First-principles data

Task: estimate the transition-state theory on HSE06-D3(BJ)//r²SCAN+rVV10 with a ωB97M-V cluster correction result for the etch step (*O)2SiCl2 + HCl(g) → (*O)SiCl3 + *OH (HCl breaking the Si-O back bond; once the site has reacted with 1 HCl) on α-cristobalite SiO2(101) slab terminated with Cl at an areal density of 4.9 nm⁻² (simulation box with 1.63 nm² in-plane area) (remark: r2SCAN+rVV10 missed its lab check on barriers).
Answer: log10(r/s⁻¹) for barrier crossing per vacant site from the gas at 1 Torr and 25 °C -25.3, log10(r/s⁻¹) for barrier crossing per vacant site from the gas at 1 Torr and 250 °C -13.7, log10(r/s⁻¹) for barrier crossing per vacant site from the gas at 1 Torr and 600 °C -7.4 and base-10 logarithm of the first-order rate constant in s⁻¹ for reaction of the adsorbed reactant at 25 °C -18.1

Task: estimate the transition-state theory on r²SCAN+rVV10 result for the etch step (*Ge)2(*GeH)Ge(OH) + H2O(g) → (*Ge)2Ge(OH)2 + *GeH2 (H2O breaking the Ge-Ge dimer bond) on H-Ge(100) surface (2×1, 1 H on each dimer atom) (simulation box with 1.28 nm² in-plane area) (remark: this method missed its lab check on barriers).
Answer: log10(r/s⁻¹) for barrier crossing per vacant site from the gas at 1 Torr and 25 °C -10.9, log10(r/s⁻¹) for barrier crossing per vacant site from the gas at 1 Torr and 250 °C -5.3, log10(r/s⁻¹) for barrier crossing per vacant site from the gas at 1 Torr and 600 °C -2.1, base-10 logarithm of the first-order rate constant in s⁻¹ for reaction of the adsorbed reactant at 25 °C -8.7, base-10 logarithm of the first-order rate constant in s⁻¹ for reaction of the adsorbed reactant at 250 °C 0.1 and base-10 logarithm of the first-order rate constant in s⁻¹ for reaction of the adsorbed reactant at 600 °C 4.7